At the r2SCAN level, Hf₃Rh₂Cu intermetallic (P4/mmm, No. 123) shows a mean atomic volume of 17.0 Å³/atom.